DFT results

crystal & theory & remark & thermodynamic energy threshold E$_{thr}$ at 0 K [eV] \\
\hline
gas-phase dissociative ionization e⁻ + TaMeCl3 → TaCl3⁺ + CH3 + 2 e⁻ & B2GP-PLYP-D3(BJ)//ωB97X-D3(BJ) & not checked against measurements & 10.34 \\
gas-phase dissociative ionization e⁻ + MoCp(CO)2(NO) → MoCp(CO)(NO) + CO⁺ + 2 e⁻ & ωB97M-V//ωB97X-D3(BJ) & not checked against measurements & 16.25 \\